crystal  space group  case  functional  remark  overall reaction energy per atom removed [eV]
(100) surface of HfF4 with one extra HfF4 unit  -  reaction Hf* + 4 F* + 3 SiH4(g) → HfH3F(g) + 3 SiH3F(g) at the added Hf atom (originally bonded to 6 F), 1.52 nm² surface cell  rev-vdW-DF2//r2SCAN+rVV10  r2SCAN+rVV10 missed its lab check on which materials etch  4.91
FeCl2(10-14) slab  -  reaction Fe* + 2 Cl* + TMEDA(g) → Fe vacancy + FeCl2(TMEDA)(g) (TMEDA = tetramethylethylenediamine) at a top Fe atom (originally bonded to 5 Cl), 1.50 nm² surface cell  RPBE//r2SCAN+rVV10  not checked against measurements; includes a rearrangement of the surface; its electronic state is in doubt; the vacancy's form may be peculiar to r2SCAN+rVV10  -1.13
ZrF4 bulk phase  C2/c  etch reaction ZrF4(s) + 2 CH3CN(g) → ZrF4(CH3CN)2(g)  ωB97M-V//r2SCAN+rVV10  only r2SCAN+rVV10 has a lab check's verdict  1.34
fluorinated (-111) surface of monoclinic ZrO2 with 18.0 F atoms per nm²  -  reaction Zr* + 4 F* + 4 C2H6(g) → Zr vacancy + Zr(C2H5)4(g) + 4 HF(g) at a top Zr atom (originally bonded to 6 F; already out on the surface, 6.4 Å from its lattice site), 1.33 nm² supercell with the surface rebuilt  RPBE//r2SCAN+rVV10  r2SCAN+rVV10 missed its lab check on which materials etch; the surface has many rebuilt forms, and lower ones may exist; the surface is metastable, as it has a lower form  11.25